Within SevenNet-0 (machine-learned potential), wurtzite Si<sub>0.5</sub>Ge<sub>0.5</sub>(11-20) surface (space group P6<sub>3</sub>mc) (9.9 Å layer with hydrogen surface passivation) is found to have a surface energy relative to the bulk and H2 molecules of 0.139 J/m².
Within PET-MAD-S 1.6 (machine-learned potential), 4H-SiC(10-10) surface (10.7 Å layer with hydrogen surface passivation) is found to have a surface energy relative to the bulk and H2 molecules of 0.080 J/m².